First-principles data

compound & system & theory & remark & ZPE correction to the activation energy [eV] \\
\hline
hydrogen in-diffusion at Mo(110) & H coverage 10.7 nm⁻² (6 per cell), least strongly bound atom, lowest-energy adsorption site → lowest-energy subsurface site (depth ≤ 2.15 Å), others stay on the surface & rev-vdW-DF2 & not checked against measurements; rough, as the saddle is mainly a motion of other atoms; the saddle leads to a state with another adatom moved & 0 \\